DFT results

GeTiSe<sub>3</sub> (#148), 2D sheet, 1 layer thick by r2SCAN meta-GGA -> mean density of states in a window of roughly ±0.2 eV centred on E<sub>F</sub> 0.637 states/eV per atom, spin polarisation of the electronic states near the Fermi level 61.91 %, largest single-site spin moment (m<sub>max</sub>) 0.619 μB
TaPt8 (I4/mmm), (001) surface, 5.9 Å film by HISS -> mean density of states in a window of roughly ±0.2 eV centred on E<sub>F</sub> 0.611 states/eV per atom
Hf<sub>4</sub>Rh<sub>3</sub>Zn (1 0 0) surface (#139), 4.6 Å thick layer by r2SCAN meta-GGA -> mean density of states in a window of roughly ±0.2 eV centred on E<sub>F</sub> 0.835 states/eV per atom
YOs<sub>2</sub>Si<sub>2</sub> (1 0 0) surface (#139), 4.1 Å thick layer by r2SCAN meta-GGA -> mean density of states in a window of roughly ±0.2 eV centred on E<sub>F</sub> 0.922 states/eV per atom
CaMg<sub>2</sub>Cu<sub>2</sub> (#12) by HSE12s -> mean density of states in a window of roughly ±0.2 eV centred on E<sub>F</sub> 0.365 states/eV per atom
Ba<sub>2</sub>AuCu (11-20) surface (#160), 11.4 Å thick layer by mBEEF -> mean density of states in a window of roughly ±0.2 eV centred on E<sub>F</sub> 0.649 states/eV per atom
Ti<sub>3</sub>In (1 1 1) surface (#221), 9.5 Å thick layer by vdW-DF3-opt2 -> mean density of states in a window of roughly ±0.2 eV centred on E<sub>F</sub> 1.615 states/eV per atom
Hf<sub>6</sub>VAs<sub>2</sub> (10-10) surface (#189), 19.1 Å thick layer by r2SCAN meta-GGA -> mean density of states in a window of roughly ±0.2 eV centred on E<sub>F</sub> 0.826 states/eV per atom
BaSr<sub>4</sub>Ca<sub>8</sub> (1 0 0) surface (#12), 18.9 Å thick layer by GGA-PBEsol -> mean density of states in a window of roughly ±0.2 eV centred on E<sub>F</sub> 1.416 states/eV per atom
WNb3CN3 (#156) by GGA-PBEsol -> mean density of states in a window of roughly ±0.2 eV centred on E<sub>F</sub> 0.193 states/eV per atom, Voigt–Reuss–Hill shear modulus 231.2 GPa, E<sub>VRH</sub> 568.3 GPa, stiffness matrix element C11 616.4 GPa, stiffness matrix element C12 237.1 GPa, stiffness matrix element C13 156.5 GPa
SrIr<sub>2</sub>CuGa<sub>4</sub> (11-20) surface (#166), 8.5 Å thick layer by vdW-DF-cx (remark: doubtful) -> mean density of states in a window of roughly ±0.2 eV centred on E<sub>F</sub> 0.391 states/eV per atom
CoPt<sub>3</sub>Cu<sub>3</sub> (11-20) surface (#160), 5.3 Å thick layer by DFT-LDA -> mean density of states in a window of roughly ±0.2 eV centred on E<sub>F</sub> 1.155 states/eV per atom, spin polarisation of the electronic states near the Fermi level -24.96 %, largest single-site spin moment (m<sub>max</sub>) 1.792 μB